With r2SCAN, we obtain for C10H12Cl2AgN4O2 (space group P-1) (remark: doubtful: it includes the strain energy of another functional's geometry) an enthalpy of formation of -0.20 eV atom⁻¹.
With r2SCAN, we obtain for Ga5P2AsSb2 (space group Imm2) an enthalpy of formation of -0.33 eV atom⁻¹.
With PET-OMat-S (machine-learned potential), we obtain for Pb<sub>2</sub>Zn<sub>2</sub>Se<sub>3</sub>Te (space group P3m1) an enthalpy of formation of -0.46 eV atom⁻¹.
With HSE06, we obtain for Hf<sub>3</sub>Fe (space group Pm-3n) (remark: not the ground state) an enthalpy of formation of 0.23 eV atom⁻¹.